Simulation summary

formula; space group; case; theory; remark; result
orthorhombic TaTiW6; Cmmm, no. 65; -; DFT-PBEsol; without LO-TO splitting; ω_max(Γ) 307 cm-1
rock-salt MgSe; Fm-3m; +3.6% shear strain between [110] and [001]; DFT (r2SCAN); -; "strain energy Es 4.011 meV per atom; shear stress 1.763 GPa"
orthorhombic SnGe2SiO8; Cmmm, no. 65; -; DFT (r2SCAN); -; "unit-cell parameter a 6.218 Å; b-axis lattice constant 6.336 Å; cell parameter along the c axis 5.847 Å; mass density 6.056 g/cm3; average nearest-neighbour interatomic distance 1.857 Å"
AlScIn2N4; Cm; -; HSE03; -; theoretical direct band gap 2.792 eV
tetragonal Ga3NAs2; I-4m2, no. 119; -; MS-PBEl; -; volume per atom 18.8 Å³/atom
rhombohedral RbBa2O6At; R-3, no. 148; -; hybrid DFT (HSE06); -; lowest optical phonon frequency at Γ (imaginary shown as negative) 66.43 cm-1
orthorhombic YRuIr; Imma, no. 74; -; DFT-PBEsol; -; volume per atom 17.4 Å³/atom
trigonal InAl2PBi2; P3m1, no. 156; -; PET-MAD-S 1.6 (machine-learned potential); -; ΔEf -0.07 eV per atom
orthorhombic SrLa2O4; Cmcm, no. 63; -; DFT-PBEsol; -; lowest optical phonon frequency at Γ (imaginary shown as negative) -39.78 cm-1
tetragonal TaNi2Si3; P-4m2, no. 115; -; hybrid DFT (HSE06); without LO-TO splitting; ω_max(Γ) 375 cm-1
La3Ni2Au; P4/mmm; -; BEEF-vdW; -; "D(E) averaged from about 0.2 eV below to about 0.2 eV above EF 1.011 states/eV per atom; G_Hill 16.26 GPa; VRH Young's modulus 44.83 GPa; elastic stiffness c11 91.21 GPa; elastic stiffness c12 43.51 GPa; elastic stiffness c13 48.57 GPa"
tetragonal Ca2MgNBi; P4/mmm, no. 123; -; DFT (r2SCAN); -; lowest optical phonon frequency at Γ (imaginary shown as negative) 80.41 cm-1
orthorhombic TiNb2Al9; Fmmm, no. 69; -; DFT (r2SCAN); -; volume per atom 15.7 Å³/atom
orthorhombic BiAsO4; Pbcn, no. 60; -; DFT-PBEsol; doubtful; directionally averaged hole effective mass (harmonic mean) 0.786 m_0
CrPt2; Immm; -; r2SCAN+rVV10; "not the ground state; doubtful"; theoretical energy gap 0.00 eV
monoclinic Na2AgTiF7; Cm, no. 8; -; DFT-PBEsol; -; volume per atom 13.2 Å³/atom
Cd3PbS4; Pm-3m; -; BLYP; -; ΔEf -0.46 eV per atom
ScHfAl4; F-43m; -; DFT-PBEsol; -; volume per atom 17.3 Å³/atom
Si3GeO8; C2; -; hybrid DFT (HSE06); doubtful: it includes the strain energy of another functional's geometry; energy relative to the composition-weighted average of SiO2 and GeO2 in their P41212 forms 4.967 meV per atom
rhombohedral Ga2Al2AsSb3; R3m, no. 160; -; DFT-PBEsol; -; lowest optical phonon frequency at Γ (imaginary shown as negative) 37.92 cm-1
tetragonal Mo2IrRh; P4/mmm, no. 123; +2.4% biaxial (001) strain at constant perpendicular cell length; hybrid DFT (HSE06); doubtful: differences from other cells or methods may come from unequal k-meshes, smearings or other settings; lowest optical phonon frequency at Γ (imaginary shown as negative) 109.3 cm-1
trigonal Ba3Sc2ZrO9; P-3m1, no. 164; -; MACE-MPA-0 (machine-learned potential); -; volume per atom 15.1 Å³/atom
trigonal CrTiSi3C5; P3m1, no. 156; -; HISS; -; net magnetic moment μ 0.20 μ_B/atom
cubic V3W5; Im-3m, no. 229; at the lattice parameters of Nb3W5; DFT (r2SCAN); -; D(E) averaged from about 0.2 eV below to about 0.2 eV above EF 0.712 states/eV per atom